First-principles data

Task: estimate the r2SCAN+rVV10 result for F-covered Mo(100) at a coverage of 2.5 F atoms/nm², starting from the clean surface (0.79 nm^2 surface supercell) (remark: r2SCAN+rVV10's magnetism here may be an artefact; this method missed its lab check on level shifts).
Answer: ΔΦ relative to the unmodified surface 0.42 eV